DFT results

Within r²SCAN, D019 Ti3In [P63/mmc] is found to have a share of sunlight that a flat surface absorbs of 44 %, a transmittance of daylight through a film 10 nm thick of 25 %, a plasmonic quality −ε1/ε2 at 532 nm of 0.00 and a reflectance at 532 nm of 50 %.
Within r²SCAN+rVV10, BaCdGeSe4 [Ama2] is found to have a shear modulus of 16 GPa and a Young's modulus of 40 GPa.
iron oxide (Fe9O10) [P-1] was studied in r²SCAN+U, where its bulk modulus equals 165 GPa.
lanthanum germanide (La4Ge3) [I-43d] was studied in HSE06, where its energy of formation equals -0.96 eV per atom.
Within r²SCAN, the (110) facet of hafnium zirconium carbide (HfZrC) [Imma] is found to have a work function of 3.60 eV.
Within DD-r²SCANH with spin-orbit coupling, Ga2MgN4Si [Pmn21] is found to have a calculated band gap of 5.19 eV.
lanthanum scandium oxide (La2Sc2O) [P4/mmm] was studied in r²SCAN+rVV10, where its density equals 5.35 g/cm³, its energy above competing phases equals 3 meV/atom, its cohesive energy equals 5.26 eV/atom and its states at Fermi level equals 0.64 per eV per atom.
Within HSE06, Ga2GeTe [I-42d] is found to have a net moment of 0.00 μB per atom.